Compound & Symmetry & System & Functional & Result \\
\hline
Ca4GeS5 & I4, no. 79 & (100) facet, 8.9 Å film & HSE06 & theoretical band gap 3.23 eV \\
MnNi4Pd4 & I4/mmm, no. 139 & - & PBEsol & largest spin moment on one atom 3.333 μB \\
V2CS & R-3m & - & WC+SOC & density of states within about 0.4 eV of the Fermi level 0.704 states/eV per atom \\
Ge3La2Mg6 & P-62m, no. 189 & - & r2SCAN+SOC & theoretical band gap 0.00 eV \\